pair of neutral Ne and Mg atoms in vacuum, lowest electronic state found, relative to the separated-atom limit
functional: scalar-relativistic ωB97M-V
remark: not checked against measurements
pair potential V(r) at r = 0.35 Å: 841.7 eV
pair potential V(r) at r = 0.4 Å: 594.9 eV
pair potential V(r) at r = 0.45 Å: 433.3 eV
pair potential V(r) at r = 0.5 Å: 325.2 eV
pair potential V(r) at r = 0.6 Å: 200.7 eV
pair potential V(r) at r = 0.7 Å: 138.8 eV

pair of neutral Li and Mn atoms in vacuum, lowest electronic state found, relative to the separated-atom limit
functional: scalar-relativistic CCSD(T)
remark: not checked against measurements; less sure, as one determinant describes the pair poorly
pair potential V(r) at r = 1.3 Å: 6.424 eV
pair potential V(r) at r = 1.4 Å: 4.899 eV
pair potential V(r) at r = 1.5 Å: 3.797 eV
pair potential V(r) at r = 1.6 Å: 2.960 eV